First-principles data

With DFT (r2SCAN), we obtain for the (010) monoclinic ZnPd2Mg8 surface (C2/m) (top layer ZnPd2Mg8, then ZnPd2Mg8) a half the trace of the surface stress tensor (tensile positive) of 0.2 N/m.

Calculations on the (110) cubic Cu3Ba4Ge20 surface (Pm-3n) (top layer a half-occupied layer of BaCu, then Ge) with DFT (r2SCAN) yield a half the trace of the surface stress tensor (tensile positive) of -0.2 N/m.